First-principles data

third transition state in the aqueous cleavage of the P-O bond of PO(OH)2-OSi(OH)3 (a cluster model of phosphosilicate glass) by HF with H3O⁺, 3 further explicit waters, etchant at 1 mol/L, its parts already together, associative path; at this point: P-O breaks and H transfer
functional: B3LYP-D4/C-PCM
P-O distance (bond to the leaving group): 2.170 Å
magnitude of the imaginary frequency: 206 cm-1

gaseous PO2, name: phosphorus dioxide
functional: ωB97X-D3(BJ)
P-O distance (center to ligand): 1.465 Å
O-P-O angle: 135 degrees

first transition state in the aqueous cleavage of the P-O bond of PO(OH)2-OPO(OH)2 (a cluster model of phosphosilicate glass) by acid hydrolysis with H3O⁺, 3 further explicit waters, etchant at 1 mol/L, associative path; at this point: P-O forms and H transfer
functional: B3LYP-D4/C-PCM
P-O distance (bond to the leaving group): 1.634 Å
magnitude of the imaginary frequency: 108 cm-1
P-O distance (forming bond): 2.131 Å
angle between the forming bond and the bond to the leaving group: 175 degrees

gaseous POCl, name: chlorooxophosphorus
functional: ωB97X-D3(BJ)
P-O distance: 1.458 Å
P-Cl distance: 2.056 Å
Cl-P-O angle: 110 degrees

gaseous P(OEt)⁻, doublet, anion of: ethoxophosphorus
functional: ωB97X-D3(BJ)
P-O distance: 1.716 Å

first intermediate in the aqueous cleavage of the P-O bond of PH(O)(OCH2CH3)-OCH2CH3 by acid hydrolysis with H3O⁺, 3 further explicit waters, etchant at 1 mol/L, associative path; at this point: adduct
functional: B3LYP-D4/C-PCM
P-O distance (bond to the leaving group): 1.611 Å